Pd3Pt3Ag2 (space group P2/m) | PBEsol | volume 15.1 Å³/atom
tetragonal Sr₂AlO₃H (space group I4mm, No. 107), +1.5% biaxial strain in the (110) plane | PBEsol | volume 13.0 Å³/atom
rhombohedral Fr₄ZnP₂ (space group R3̄m, No. 166) | optB86b-vdW | volume 43.4 Å³/atom
rhombohedral Sc₂CS (space group R3m, No. 160), -1% biaxial strain in the (0001) plane | SevenNet-0 (machine-learned potential) | volume 15.0 Å³/atom